MgI2, sheet by PBE+D2 -> electron affinity (EA) 2.69 eV
rhombohedral HfGe5N8 (R-3m, rhombohedral) by rev-vdW-DF2 -> E_f -0.30 eV per atom
InScAl2N4 (P3m1), at 3 GPa by PBE -> cell volume per atom 12.7 Å3/atom
L21 MnNi2Ge, at 3 GPa by rev-vdW-DF2 -> near-Fermi-level density of states (DOS, window half-width ≈ 0.2 eV) 0.685 states/eV per atom, avg. Fermi velocity v_F 3.926 10⁵ m/s, spin polarization near the Fermi level -26.07 %, maximum site-projected spin moment 3.283 μ_B
ScInN2 (R-3m), +1.6% uniaxial strain along [0001], other dimensions held by PET-MAD-S 1.6 (machine-learned potential) -> energy relative to the unstrained structure 3.658 meV atom⁻¹, uniaxial tensile stress (negative in compression) 5.990 GPa
PbSiSb2 (R3m), on the lattice of PbSiBi2 by PBE -> near-Fermi-level density of states (DOS, window half-width ≈ 0.2 eV) 0.452 states/eV per atom
SiO2 (P6222) by r2SCAN (remark: doubtful) -> orientationally averaged effective hole mass (harmonic average) 3.040 mₑ
orthorhombic ScCsSeTe (Fmmm, orthorhombic) by PBEsol -> electron band mass 0.85 mₑ
Cd2MgS2Se (P3m1) by PBE0@PBE -> theoretical smallest valence-to-conduction band gap at the same k-point 2.587 eV
rhombohedral Au2Sr3 (R-3, rhombohedral), [0001]–[11-20] shear strain: +3.38% by PBEsol -> near-Fermi-level density of states (DOS, window half-width ≈ 0.4 eV) 0.633 states/eV per atom, energy relative to the unstrained structure 1.671 meV atom⁻¹, shear stress σ_s 0.504 GPa
cubic Nb3HfN4 (Pm-3m, cubic) by PBE -> near-Fermi-level density of states (DOS, window half-width ≈ 0.2 eV) 0.452 states/eV per atom
monoclinic Sc6BN7 (C2/m, monoclinic) by SevenNet-0 (machine-learned potential) -> E_f -1.40 eV per atom